We ran MACE-MPA-0 (machine-learned potential) on the (110) surface of AlPd$_4$Sc$_5$ (space group P4/mmm) (4.6-Å-thick slab) and found that its surface formation energy is 1.10 J m-2.

When a neutral Ar interstitial in Y2H2BrI3 (space group P3m1) (32-atom cell, from the pure elements) is calculated with LDA (remark: doubtful: it includes the strain energy of another functional's geometry), the ΔE$_f$ is 0.92 eV.

We ran SevenNet-l3i5 (machine-learned potential) on the (100) surface of TaW2B4 (space group Immm) (7.7 Å film) and found that its surface formation energy is 2.83 J m-2.

When a neutral interstitial N atom (N$_{\mathrm{i}}$) in Ag$_4$Pt$_3$ (space group R3) (calculated in a cell of 28 atoms) is calculated with PBEsol, the electronic density of states near the Fermi level (within about 0.4 eV) is 0.526 states/eV per atom.

We ran WC on ZnBe$_3$Te$_4$ (space group P$\bar{4}$3m) and found that its volume is 23.6 Å³/atom.

We ran PBEsol on a neutral interstitial Xe atom (Xe$_{\mathrm{i}}$) in BeRbI$_3$ (space group C2/m) (calculated in a cell of 30 atoms) and found that its theoretical width of the largest electronic gap close to E$_F$ is 3.706 eV and its theoretical energy gap between occupied and unoccupied states is 3.706 eV.

We ran r2SCAN+rVV10 on the (001) surface of Rh$_2$MgSi (space group Cmcm) (17.5-Å-thick slab) and found that its work function Φ is 4.03 eV.

When Pd$_5$Se$_2$ (space group P$\bar{1}$) is calculated with r2SCAN+SOC, the electronic density of states near the Fermi level (within about 0.4 eV) is 0.596 states/eV per atom.

When SnGe5Se3Te3 (space group Cm) is calculated with LDA (remark: doubtful: it includes the strain energy of another functional's geometry), the E$_{form}$ is -0.16 eV atom⁻¹.

We ran PBEsol on W substituting for Zn in ilmenite-type ZnSnO3 (space group R-3) (1 in 8) and found that its substitution energy E$_{sub}$ is 1.90 eV.

We ran PBEsol on GaBPAs (space group R3m) (ε$_{biaxial}$ = -1.2%, strain plane (0001) in the ordered-cell basis) and found that its length of lattice vector a is 3.560 Å and its length of lattice vector c is 17.98 Å.

We ran HSE06 on a neutral Sc-site vacancy (V$_{\mathrm{Sc}}$) (next to 1 As, 2 Se and 3 Te) in Sc$_6$As$_2$Te$_3$Se (space group C2/m) (pure-element reservoirs, 36-atom supercell) (remark: doubtful: it includes the strain energy of another functional's geometry) and found that its ΔE$_f$ is 0.86 eV.

When the (110) surface of SnAgMg (space group I4/mmm) (9.0-Å-thick slab) is calculated with HSE06 (remark: doubtful: it includes the strain energy of another functional's geometry), the surface formation energy is 0.57 J m-2.

When ordered MgIn$_{0.8}$Al$_{0.2}$ (space group P4/mmm) is calculated with r2SCAN, the electronic density of states near the Fermi level (within about 0.2 eV) is 0.342 states/eV per atom.

When I incorporated on the Te sublattice (I$_{\mathrm{Te}}$) (6-fold site) in SnRb$_2$Te$_5$ (space group Fmmm) (1 of 20 replaced) is calculated with HSE06, the theoretical width of the largest electronic gap close to E$_F$ is 0.637 eV and the theoretical energy gap between occupied and unoccupied states is 0.000 eV.

When an ultrathin sheet of VSiTe (space group P4/nmm) (1-layer-thick film) is calculated with r2SCAN+D3(BJ), the electronic density of states near the Fermi level (within about 0.2 eV) is 0.560 states/eV per atom.